Relaxed structures from a DFT study of a Si dangling bond (backed by three C) near the interface of SiO2 on the polar faces of 4H-SiC (model 3)

They can include metastable forms and reference structures, such as a clean host or a free molecule. Learned potentials proposed many of the starting structures, and made any amorphous part.

A reaction's end (C91H9O63Si119, net moment 1 μB), relaxed in r2SCAN:
282
Lattice="11.0972 0 0 -0.4268 11.089 0 -0.2774 0.1456 26.3739" pbc="T T T"
C 4.116 4.498 0.595
C 3.265 7.487 0.582
C 0.03 0.054 0.74
C 8.025 0.79 0.662
C 5.022 1.527 0.69
C 1.951 2.186 0.744
C 10.122 3.014 0.72
C 7.129 3.766 0.668
C 1.147 5.223 0.736
C 5.502 9.646 0.667
C 9.29 5.969 0.784
C 6.305 6.71 0.75
C 0.326 8.175 0.783
C 8.502 8.984 0.811
C 2.408 10.412 0.834
Si 3.708 2.754 1.227
Si 9.764 1.266 1.266
Si 6.73 2.029 1.301
Si 0.719 3.5 1.328
Si 8.842 4.245 1.314
Si 5.843 4.983 1.296
Si 2.858 5.74 1.258
Si 8.022 7.205 1.335
Si 5.005 7.942 1.293
Si 4.181 10.886 1.274
Si -0.112 6.458 1.361
Si 2.021 8.659 1.368
Si 10.222 9.447 1.399
Si 7.166 10.186 1.361
Si 1.617 0.546 1.613
C 9.722 1.278 3.192
C 6.719 2.024 3.19
C 3.714 2.763 3.157
C 0.739 3.5 3.222
C 8.847 4.238 3.208
C 5.851 4.981 3.186
C 2.877 5.731 3.171
C -0.104 6.46 3.245
C 8.009 7.217 3.221
C 5.002 7.941 3.19
C 7.157 10.164 3.232
C 4.161 10.889 3.19
C 2.032 8.666 3.254
C 10.169 9.427 3.276
C 1.607 0.545 3.402
Si 6.293 0.301 3.841
Si 8.431 2.51 3.831
Si 5.429 3.257 3.813
Si 2.45 4.002 3.823
Si 7.569 5.476 3.832
Si 4.576 6.215 3.826
Si 6.716 8.432 3.841
Si 3.337 1.05 3.879
Si 0.304 1.795 3.9
Si 10.557 4.737 3.856
Si 1.603 6.944 3.867
Si 9.718 7.696 3.873
Si 3.736 9.17 3.854
Si 0.761 9.887 3.937
Si 8.872 10.654 3.865
C 6.292 0.298 5.733
C 8.429 2.513 5.73
C 5.434 3.257 5.714
C 2.453 4.001 5.73
C 7.57 5.475 5.729
C 4.579 6.216 5.725
C 6.714 8.428 5.735
C 3.733 9.174 5.75
C 3.323 1.048 5.766
C 0.314 1.789 5.781
C 10.564 4.739 5.751
C 1.605 6.95 5.761
C 9.713 7.695 5.764
C 0.757 9.902 5.81
C 8.863 10.65 5.757
Si 6.715 2.025 6.349
Si 5.858 4.983 6.349
Si 1.605 0.555 6.401
Si 9.706 1.288 6.381
Si 3.734 2.776 6.37
Si 0.749 3.515 6.387
Si 8.855 4.243 6.357
Si 2.881 5.72 6.377
Si -0.103 6.464 6.387
Si 8 7.199 6.365
Si 5.007 7.935 6.368
Si 2.035 8.67 6.406
Si 10.139 9.417 6.403
Si 7.147 10.151 6.361
Si 4.164 10.895 6.378
C 6.712 2.024 8.233
C 8.862 4.247 8.24
C 5.856 4.984 8.236
C 8.006 7.201 8.25
C 7.146 10.145 8.243
C 1.6 0.556 8.296
C 9.71 1.285 8.258
C 3.726 2.776 8.254
C 0.751 3.514 8.28
C 2.877 5.721 8.272
C -0.098 6.473 8.28
C 5.002 7.931 8.257
C 2.029 8.674 8.296
C 10.143 9.422 8.29
C 4.154 10.892 8.26
Si 7.149 3.758 8.85
Si 10.983 0.061 8.923
Si 8 0.785 8.856
Si 4.994 1.537 8.872
Si 2.033 2.285 8.923
Si 10.133 3.008 8.89
Si 4.152 4.49 8.905
Si 1.173 5.238 8.919
Si 9.29 5.973 8.887
Si 6.298 6.707 8.872
Si 3.299 7.437 8.924
Si 0.323 8.195 8.938
Si 8.436 8.924 8.898
Si 5.437 9.656 8.878
Si 2.45 10.401 8.917
C 7.994 0.773 10.724
C 7.153 3.759 10.716
C 6.304 6.709 10.749
C 10.977 0.071 10.836
C 4.98 1.533 10.753
C 2.034 2.291 10.832
C 10.129 3.001 10.777
C 4.148 4.492 10.806
C 1.167 5.241 10.824
C 9.305 5.977 10.773
C 3.287 7.431 10.835
C 8.449 8.922 10.791
C 5.433 9.648 10.763
C 2.445 10.403 10.815
C 0.328 8.207 10.863
Si 6.71 2.022 11.279
Si 1.599 0.562 11.441
Si 9.653 1.294 11.43
Si 0.726 3.515 11.427
Si 8.855 4.252 11.373
Si 5.882 4.985 11.368
Si 8.012 7.179 11.406
Si 5.015 7.915 11.39
Si 7.148 10.143 11.365
Si 4.163 10.89 11.391
Si 3.752 2.779 11.48
Si 2.865 5.7 11.489
Si -0.102 6.475 11.458
Si 2.042 8.693 11.496
Si 10.139 9.443 11.478
C 6.701 1.989 13.075
C 8.88 4.253 13.209
C 5.867 4.98 13.194
C 7.131 10.121 13.239
C 1.597 0.589 13.328
C 0.699 3.521 13.309
C 8.03 7.182 13.269
C 5.018 7.88 13.264
C 4.182 10.879 13.278
C 9.602 1.289 13.356
C 2.849 5.678 13.45
C -0.085 6.497 13.409
C 2.074 8.717 13.444
C 3.778 2.774 13.454
C 10.159 9.465 13.475
Si 6.319 0.334 13.758
Si 0.225 1.794 13.849
Si 9.676 7.705 13.835
Si 6.736 8.362 13.797
Si 3.353 1.023 13.919
Si 8.247 2.631 13.9
Si 5.645 3.27 13.928
Si 10.495 4.753 13.913
Si 4.627 6.133 13.876
Si 3.854 9.158 13.966
Si 8.767 10.659 13.966
Si 2.381 3.908 14.055
Si 7.529 5.255 14.106
Si 1.642 6.993 14.06
Si 0.812 9.997 14.067
C 7.105 3.53 15.169
O 6.472 0.49 15.382
O 6.716 8.258 15.441
O 3.414 0.827 15.544
O 0.074 1.855 15.465
O 4.791 5.961 15.495
O 10.28 4.87 15.557
O 4.227 9.128 15.605
O 8.48 10.549 15.636
O 2.04 3.623 15.696
O 1.736 7.16 15.707
O 9.468 7.77 15.675
O 0.994 10.232 15.722
H 8.77 7.119 15.93
H 9.138 8.662 15.941
H 7.125 3.576 16.25
Si 7.128 11.057 16.449
Si 1.001 2.629 16.532
Si 5.556 8.727 16.483
Si 2.393 0.154 16.599
Si 10.546 4.868 17.145
Si 4.722 6.041 17.089
O 1.691 1.425 17.347
Si 1.873 6.74 17.266
O 6.329 9.91 17.289
O 7.969 1.14 17.459
O -0.017 3.393 17.538
O 5.258 7.519 17.513
O 0.638 5.815 17.605
O 3.2 5.889 17.555
O 5.534 4.849 17.79
O 2.726 10.517 17.812
O 9.336 5.528 18.015
O 1.819 7.874 18.418
Si 7.635 1.635 18.943
O 7.065 3.146 18.966
Si 5.758 4.074 19.186
O 10.507 7.666 19.429
Si 2.593 10.527 19.426
Si 9.635 6.281 19.455
O 4.498 3.15 19.612
O 6.557 0.657 19.675
Si 0.914 8.229 19.727
O 9.023 1.592 19.776
O 1.165 9.838 19.85
O 3.844 9.609 19.917
O 8.182 6.691 20.008
O 3.078 0.936 20.056
O 6.026 5.178 20.335
O 10.422 5.175 20.354
O 5.867 7.836 20.511
Si 3.87 2.172 20.752
Si 6.779 6.533 20.788
Si 4.783 8.92 21.04
O 1.357 7.619 21.171
Si 6.3 0.582 21.288
Si 9.069 1.682 21.384
O 5.046 1.523 21.661
O 2.952 3.053 21.743
O 5.606 10.139 21.742
O 9.421 3.184 21.82
Si 10.367 4.488 21.818
O 10.14 0.654 22.005
O 7.619 1.224 21.973
O 2.8 5.699 22.089
O 3.811 8.133 22.052
Si 2.468 7.274 22.301
O 0.71 4.126 22.425
O 7.119 6.368 22.366
Si 2.311 4.248 22.615
O 9.662 5.559 22.78
O 8.732 9.636 23.251
Si 8.269 5.989 23.43
Si 9.499 11.054 23.445
O 2.008 7.596 23.858
O -0.13 11.01 24.114
O 2.714 4.182 24.198
O 8.667 7.277 24.301
Si 8.052 8.738 24.416
O 9.027 0.835 24.458
O 7.788 4.898 24.492
O 6.446 8.612 24.515
O 5.287 4.15 24.598
O 7.128 2.426 24.656
O 3.955 9.113 24.68
O 5.961 11.098 24.655
O 4.07 6.41 24.75
Si 3.161 7.735 25.049
Si 3.918 4.826 25.102
Si 7.588 0.991 25.184
Si 6.761 3.878 25.191
Si 5.381 9.672 25.186
Si 0.818 0.391 25.56
O 1.357 1.966 25.696
O 8.535 9.437 25.784
O 1.742 10.546 25.782
H 4.751 1.656 25.964
H 9.878 3.184 25.995
H 0.815 5.363 26.011
H 6.046 6.855 26.029
H 9.05 6.129 26.07
H 0.048 8.331 26.059

A reaction's end (C91H9O63Si119, net moment 1 μB), relaxed in r2SCAN:
282
Lattice="11.0972 0 0 -0.4268 11.089 0 -0.2774 0.1456 26.3739" pbc="T T T"
C 4.119 4.5 0.595
C 3.27 7.488 0.577
C 0.034 0.056 0.736
C 8.028 0.792 0.659
C 5.025 1.529 0.686
C 1.955 2.187 0.74
C 10.125 3.016 0.716
C 7.13 3.767 0.667
C 1.15 5.224 0.732
C 6.309 6.712 0.747
C 5.505 9.648 0.663
C 9.294 5.97 0.78
C 0.329 8.176 0.779
C 8.506 8.986 0.807
C 2.412 10.413 0.83
Si 3.712 2.755 1.223
Si 9.768 1.267 1.261
Si 6.734 2.03 1.297
Si 0.722 3.501 1.323
Si 8.845 4.246 1.309
Si 5.846 4.985 1.293
Si 2.862 5.742 1.254
Si 8.026 7.207 1.33
Si 5.008 7.944 1.287
Si 4.185 10.887 1.269
Si -0.108 6.459 1.356
Si 2.025 8.66 1.362
Si 10.226 9.449 1.393
Si 7.17 10.187 1.356
Si 1.621 0.547 1.608
C 9.726 1.279 3.188
C 6.723 2.025 3.187
C 3.718 2.764 3.154
C 0.743 3.502 3.218
C 8.851 4.239 3.204
C 5.855 4.983 3.184
C 2.881 5.732 3.168
C -0.101 6.461 3.241
C 8.013 7.218 3.217
C 5.006 7.943 3.186
C 2.036 8.667 3.249
C 7.162 10.165 3.228
C 4.165 10.89 3.186
C 10.174 9.428 3.271
C 1.611 0.546 3.398
Si 6.297 0.301 3.835
Si 8.436 2.512 3.825
Si 5.433 3.259 3.809
Si 2.454 4.004 3.819
Si 7.573 5.477 3.827
Si 4.58 6.217 3.821
Si 6.72 8.433 3.836
Si 3.74 9.17 3.849
Si 3.341 1.051 3.874
Si 0.308 1.796 3.895
Si 10.561 4.738 3.851
Si 1.607 6.945 3.862
Si 9.723 7.698 3.868
Si 0.766 9.888 3.932
Si 8.877 10.656 3.86
C 6.297 0.298 5.728
C 8.434 2.514 5.726
C 5.438 3.259 5.71
C 2.457 4.002 5.726
C 10.568 4.741 5.748
C 7.575 5.476 5.725
C 4.584 6.217 5.721
C 6.72 8.428 5.731
C 3.738 9.174 5.745
C 3.328 1.049 5.762
C 0.319 1.791 5.776
C 1.609 6.951 5.758
C 9.717 7.697 5.761
C 0.762 9.904 5.805
C 8.868 10.652 5.753
Si 6.72 2.026 6.342
Si 5.863 4.985 6.344
Si 1.61 0.556 6.395
Si 9.712 1.29 6.375
Si 3.738 2.778 6.364
Si 0.753 3.516 6.383
Si 8.86 4.244 6.352
Si 2.886 5.721 6.373
Si -0.099 6.466 6.384
Si 8.005 7.2 6.362
Si 5.012 7.936 6.363
Si 2.039 8.67 6.401
Si 10.145 9.419 6.398
Si 7.153 10.152 6.354
Si 4.169 10.895 6.372
C 6.717 2.024 8.227
C 3.731 2.779 8.249
C 8.866 4.249 8.236
C 5.862 4.985 8.232
C 8.012 7.202 8.25
C 7.152 10.145 8.236
C 1.605 0.558 8.289
C 9.716 1.288 8.252
C 0.755 3.515 8.277
C 2.883 5.722 8.269
C -0.093 6.474 8.277
C 5.008 7.931 8.253
C 2.033 8.674 8.291
C 10.149 9.425 8.285
C 4.159 10.891 8.253
Si 8.008 0.785 8.845
Si 7.154 3.759 8.841
Si 10.989 0.064 8.919
Si 4.997 1.535 8.861
Si 2.037 2.286 8.917
Si 10.137 3.012 8.886
Si 4.159 4.492 8.899
Si 1.179 5.24 8.916
Si 9.298 5.973 8.886
Si 6.303 6.708 8.869
Si 3.304 7.439 8.92
Si 0.327 8.196 8.938
Si 8.445 8.928 8.89
Si 5.442 9.657 8.871
Si 2.453 10.402 8.91
C 8.002 0.773 10.711
C 4.982 1.529 10.74
C 7.157 3.756 10.711
C -0.115 0.076 10.83
C 2.04 2.294 10.826
C 10.132 3.008 10.778
C 4.159 4.494 10.806
C 1.173 5.244 10.818
C 9.312 5.976 10.778
C 6.314 6.708 10.752
C 3.293 7.433 10.83
C 8.46 8.932 10.782
C 5.439 9.647 10.756
C 2.446 10.404 10.806
C 0.33 8.209 10.861
Si 6.713 2.012 11.253
Si 1.603 0.564 11.438
Si 9.66 1.296 11.422
Si 0.734 3.52 11.421
Si 8.855 4.25 11.371
Si 5.889 4.979 11.364
Si 8.03 7.204 11.379
Si 5.018 7.916 11.386
Si 7.154 10.146 11.356
Si 4.163 10.885 11.38
Si 3.758 2.776 11.468
Si 2.87 5.703 11.483
Si -0.092 6.478 11.472
Si 2.043 8.695 11.494
Si 10.148 9.449 11.492
C 6.7 1.971 13.044
C 8.849 4.271 13.239
C 5.907 4.978 13.221
C 8.054 7.219 13.245
C 7.14 10.126 13.227
C 1.602 0.595 13.323
C 9.603 1.307 13.349
C 0.702 3.523 13.299
C 5.026 7.877 13.261
C 4.178 10.872 13.263
C 3.793 2.777 13.446
C 2.864 5.675 13.437
C -0.075 6.492 13.402
C 2.074 8.717 13.436
C 10.159 9.477 13.455
Si 6.312 0.317 13.746
Si 6.741 8.385 13.796
Si 3.358 1.02 13.915
Si 0.232 1.801 13.851
Si 8.239 2.606 13.877
Si 5.646 3.239 13.902
Si 10.508 4.757 13.925
Si 7.591 5.506 13.876
Si 4.629 6.134 13.886
Si 2.387 3.913 14.05
Si 9.718 7.717 13.98
Si 3.85 9.153 13.964
Si 8.777 10.666 13.975
Si 1.648 6.992 14.053
Si 0.805 9.998 14.068
C 6.999 3.112 15.259
H 7.594 5.57 15.349
O 6.422 0.459 15.373
O 6.727 8.262 15.431
O 3.431 0.836 15.537
O 0.085 1.867 15.465
O 4.792 5.939 15.498
O 10.275 4.767 15.552
O 9.708 7.626 15.621
O 4.235 9.121 15.597
O 8.461 10.653 15.616
O 2.058 3.627 15.684
O 1.806 7.164 15.689
O 1.016 10.244 15.713
H 8.989 8.086 16.067
H 7.056 3.332 16.316
Si 7.109 11.07 16.44
Si 1.014 2.643 16.535
Si 5.567 8.723 16.478
Si 2.407 0.161 16.594
Si 10.539 4.874 17.136
Si 4.714 6.034 17.095
O 1.711 1.436 17.338
Si 1.875 6.753 17.253
O 6.331 9.908 17.283
O 7.907 1.161 17.458
O 5.261 7.512 17.502
O 0.024 3.415 17.554
O 0.618 5.853 17.552
O 3.193 5.886 17.564
O 5.527 4.836 17.788
O 2.74 10.527 17.81
O 9.336 5.477 18.045
O 1.827 7.878 18.413
Si 7.607 1.632 18.954
O 7.049 3.148 18.996
Si 5.744 4.081 19.199
O 10.51 7.657 19.426
Si 2.592 10.528 19.424
Si 9.641 6.27 19.454
O 4.484 3.16 19.628
O 6.531 0.654 19.688
Si 0.912 8.23 19.716
O 9.003 1.573 19.771
O 1.161 9.841 19.837
O 3.839 9.606 19.923
O 8.19 6.681 20.016
O 3.079 0.934 20.062
O 6.007 5.199 20.333
O 10.442 5.185 20.372
O 5.882 7.855 20.506
Si 3.861 2.172 20.764
Si 6.783 6.543 20.785
Si 4.782 8.919 21.042
O 1.362 7.631 21.165
Si 6.286 0.582 21.302
Si 9.06 1.677 21.377
O 5.039 1.532 21.677
O 2.937 3.044 21.756
O 9.409 3.182 21.803
Si 10.362 4.481 21.823
O 5.588 10.141 21.759
O 10.14 0.659 22
O 7.615 1.217 21.978
O 3.821 8.11 22.049
O 2.777 5.69 22.088
Si 2.465 7.27 22.294
O 0.694 4.108 22.448
O 7.113 6.376 22.367
Si 2.295 4.241 22.624
O 9.651 5.542 22.793
O 8.736 9.641 23.247
Si 8.261 5.994 23.43
Si 9.504 11.058 23.439
O 2.012 7.596 23.855
O -0.125 11.014 24.108
O 2.706 4.185 24.207
O 8.673 7.282 24.296
Si 8.058 8.742 24.412
O 9.034 0.836 24.458
O 7.766 4.918 24.501
O 6.452 8.616 24.514
O 5.278 4.132 24.6
O 7.143 2.433 24.653
O 4.076 6.407 24.748
O 3.96 9.113 24.675
O 5.963 11.104 24.654
Si 3.167 7.734 25.041
Si 3.916 4.824 25.101
Si 7.594 0.994 25.18
Si 6.756 3.879 25.19
Si 5.385 9.676 25.181
Si 0.822 0.392 25.555
O 1.361 1.967 25.693
O 8.541 9.44 25.781
O 1.746 10.548 25.778
H 4.754 1.658 25.961
H 9.882 3.186 25.991
H 0.819 5.365 26.007
H 6.05 6.855 26.026
H 9.053 6.131 26.065
H 0.051 8.332 26.055

A reaction's end (C91H9O63Si119, net moment 1 μB), relaxed in HSE06:
282
Lattice="11.0972 0 0 -0.4268 11.089 0 -0.2774 0.1456 26.3739" pbc="T T T"
C 4.114 4.494 0.613
C 3.272 7.483 0.594
C 8.03 0.789 0.678
C 5.024 1.526 0.707
C 10.125 3.014 0.736
C 7.129 3.765 0.683
C 5.506 9.646 0.687
C 0.034 0.055 0.754
C 1.952 2.183 0.753
C 1.15 5.221 0.751
C 9.292 5.968 0.797
C 6.308 6.71 0.768
C 0.33 8.173 0.797
C 8.509 8.98 0.819
C 2.408 10.412 0.836
Si 3.709 2.75 1.243
Si 9.768 1.265 1.281
Si 6.733 2.027 1.314
Si 0.722 3.498 1.343
Si 8.843 4.244 1.325
Si 5.842 4.982 1.308
Si 2.861 5.74 1.271
Si 5.008 7.941 1.307
Si 4.183 10.884 1.287
Si -0.109 6.456 1.372
Si 8.025 7.205 1.352
Si 2.026 8.659 1.376
Si 10.226 9.447 1.411
Si 7.173 10.183 1.372
Si 1.622 0.544 1.626
C 9.726 1.275 3.203
C 6.723 2.021 3.201
C 3.718 2.76 3.168
C 0.743 3.498 3.233
C 8.85 4.237 3.218
C 5.854 4.979 3.197
C 2.881 5.73 3.18
C 8.012 7.216 3.235
C 5.005 7.941 3.201
C 7.163 10.162 3.243
C 4.164 10.887 3.2
C -0.102 6.459 3.254
C 2.036 8.666 3.262
C 10.174 9.426 3.287
C 1.611 0.543 3.415
Si 6.297 0.297 3.846
Si 8.435 2.509 3.836
Si 5.432 3.255 3.818
Si 2.455 4.001 3.828
Si 7.572 5.474 3.837
Si 4.579 6.215 3.831
Si 6.719 8.432 3.848
Si 3.341 1.047 3.886
Si 0.307 1.793 3.906
Si 10.561 4.736 3.86
Si 1.607 6.944 3.87
Si 9.722 7.696 3.879
Si 3.739 9.168 3.861
Si 0.764 9.885 3.945
Si 8.876 10.652 3.873
C 6.298 0.293 5.738
C 8.434 2.511 5.733
C 5.439 3.255 5.716
C 2.459 4 5.73
C 7.574 5.474 5.731
C 4.583 6.216 5.726
C 6.718 8.427 5.74
C 3.327 1.044 5.77
C 0.317 1.787 5.784
C 10.569 4.739 5.752
C 1.608 6.95 5.761
C 9.717 7.694 5.768
C 3.736 9.172 5.754
C 0.758 9.899 5.817
C 8.866 10.646 5.763
Si 6.721 2.021 6.345
Si 5.862 4.982 6.343
Si 1.608 0.552 6.4
Si 9.71 1.284 6.379
Si 3.738 2.773 6.364
Si 0.755 3.513 6.381
Si 8.861 4.242 6.352
Si 2.885 5.72 6.37
Si -0.098 6.464 6.385
Si 8.005 7.199 6.363
Si 5.01 7.935 6.367
Si 2.038 8.668 6.407
Si 10.14 9.414 6.409
Si 7.153 10.147 6.366
Si 4.169 10.893 6.379
C 6.718 2.017 8.226
C 3.73 2.771 8.244
C 8.869 4.247 8.232
C 5.859 4.983 8.228
C 8.011 7.202 8.246
C 1.603 0.553 8.292
C 9.713 1.279 8.253
C 0.759 3.512 8.268
C 2.881 5.723 8.259
C -0.092 6.474 8.274
C 5.006 7.932 8.253
C 2.032 8.673 8.294
C 10.142 9.419 8.298
C 7.154 10.138 8.253
C 4.16 10.89 8.259
Si 7.153 3.752 8.826
Si 10.986 0.058 8.923
Si 8.006 0.78 8.854
Si 5 1.535 8.863
Si 2.038 2.282 8.913
Si 10.144 3.002 8.867
Si 4.149 4.488 8.88
Si 1.179 5.237 8.905
Si 9.296 5.978 8.873
Si 6.304 6.711 8.857
Si 3.303 7.437 8.916
Si 0.326 8.195 8.94
Si 8.44 8.914 8.914
Si 5.442 9.656 8.877
Si 2.454 10.401 8.91
C 7.999 0.768 10.724
C 4.989 1.535 10.744
C 10.145 2.992 10.745
C 7.158 3.755 10.687
C 6.311 6.714 10.731
C 10.978 0.067 10.83
C 2.041 2.288 10.819
C 4.14 4.488 10.771
C 1.174 5.24 10.8
C 9.314 5.984 10.757
C 3.293 7.433 10.825
C 8.45 8.904 10.827
C 5.438 9.649 10.761
C 2.45 10.405 10.803
C 0.331 8.21 10.859
Si 6.718 2.022 11.265
Si 8.877 4.247 11.298
Si 5.869 4.985 11.29
Si 1.601 0.56 11.428
Si 9.662 1.294 11.416
Si 0.735 3.517 11.402
Si 8.017 7.157 11.422
Si 5.019 7.917 11.378
Si 7.149 10.138 11.375
Si 4.166 10.892 11.377
Si 3.757 2.779 11.458
Si 2.867 5.702 11.467
Si -0.089 6.477 11.45
Si 2.044 8.697 11.484
Si 10.144 9.439 11.505
C 6.712 2.002 13.072
C 8.905 4.261 13.119
C 5.85 4.991 13.104
C 1.603 0.594 13.311
C 9.604 1.309 13.343
C 0.704 3.524 13.281
C 8.011 7.106 13.348
C 5.023 7.884 13.253
C 7.134 10.114 13.252
C 4.186 10.887 13.259
C 3.793 2.785 13.435
C 2.861 5.68 13.426
C -0.056 6.484 13.364
C 2.075 8.727 13.419
C 10.152 9.478 13.467
Si 6.318 0.342 13.752
Si 0.236 1.802 13.828
Si 8.276 2.662 13.84
Si 6.733 8.356 13.825
Si 3.356 1.028 13.904
Si 5.645 3.305 13.868
Si 10.51 4.765 13.884
Si 7.529 5.264 13.861
Si 4.629 6.14 13.851
Si 3.849 9.166 13.942
Si 2.386 3.916 14.026
Si 1.646 7 14.031
Si 9.715 7.685 13.96
Si 8.769 10.673 13.983
Si 0.805 10.002 14.059
C 7.155 3.733 15.082
O 6.44 0.58 15.365
O 0.092 1.867 15.439
O 3.421 0.838 15.525
O 10.209 4.841 15.513
O 4.859 5.942 15.46
O 6.704 8.26 15.461
O 4.221 9.147 15.572
O 8.44 10.687 15.623
O 2.053 3.632 15.655
O 1.759 7.2 15.666
O 1.007 10.252 15.707
H 7.16 3.728 16.166
Si 7.086 11.123 16.436
Si 1.016 2.65 16.502
Si 5.529 8.752 16.476
Si 2.4 0.171 16.585
H 8.362 8.141 16.579
Si 10.511 4.884 17.103
Si 4.703 6.046 17.056
H 9.466 9.042 17.096
Si 1.852 6.761 17.223
O 9.108 8.157 17.186
O 6.274 9.965 17.248
O 1.705 1.451 17.319
O 7.899 1.205 17.454
O 0.011 3.429 17.492
O 0.587 5.871 17.504
O 3.17 5.879 17.466
O 5.203 7.536 17.483
O 5.501 4.864 17.788
O 2.723 10.54 17.808
O 9.329 5.438 18.052
O 1.833 7.854 18.413
Si 7.603 1.67 18.953
O 7.035 3.178 18.994
Si 5.73 4.109 19.196
Si 9.632 6.287 19.43
Si 2.592 10.537 19.424
O 10.547 7.638 19.485
O 4.474 3.183 19.629
O 6.533 0.686 19.677
Si 0.94 8.215 19.732
O 9 1.596 19.767
O 1.175 9.83 19.834
O 3.842 9.622 19.922
O 8.184 6.697 19.997
O 3.076 0.946 20.054
O 5.997 5.228 20.324
O 10.405 5.192 20.37
O 5.889 7.877 20.499
Si 3.854 2.187 20.757
Si 6.788 6.563 20.772
Si 4.795 8.941 21.036
O 1.417 7.636 21.175
Si 6.288 0.609 21.288
Si 9.067 1.677 21.374
O 5.035 1.546 21.663
O 5.601 10.168 21.739
O 2.932 3.053 21.754
O 9.459 3.162 21.811
Si 10.364 4.492 21.816
O 10.119 0.631 21.999
O 7.611 1.248 21.965
O 2.829 5.701 22.102
O 3.852 8.136 22.06
Si 2.51 7.278 22.306
O 0.712 4.163 22.43
O 7.12 6.387 22.351
Si 2.309 4.26 22.622
O 9.633 5.514 22.809
O 8.765 9.623 23.276
Si 8.246 5.989 23.427
Si 9.504 11.053 23.45
O 2.045 7.593 23.863
O -0.125 11.046 24.122
O 2.704 4.191 24.208
O 8.666 7.268 24.301
Si 8.072 8.733 24.433
O 9.02 0.814 24.467
O 7.722 4.932 24.501
O 6.467 8.633 24.539
O 5.261 4.095 24.628
O 7.161 2.436 24.675
O 3.974 9.103 24.703
O 5.952 11.112 24.686
O 4.089 6.394 24.777
Si 3.911 4.812 25.117
Si 3.184 7.723 25.061
Si 7.592 0.993 25.199
Si 6.747 3.874 25.205
Si 5.393 9.677 25.207
Si 0.821 0.401 25.574
O 1.362 1.97 25.727
O 8.556 9.41 25.81
O 1.741 10.559 25.803
H 4.753 1.654 25.983
H 9.882 3.182 26.013
H 0.819 5.359 26.027
H 6.05 6.858 26.048
H 9.044 6.134 26.082
H 0.051 8.33 26.075
